## Y2CoCrO6 [R-3], on the lattice of La2CoCrO6
GGA-PBEsol results
net magnetic moment: 0.3 μB/atom

## CCl3F3Pb [C2/m]
r2SCAN+rVV10+SOC results
theoretical smallest direct gap: 2.724 eV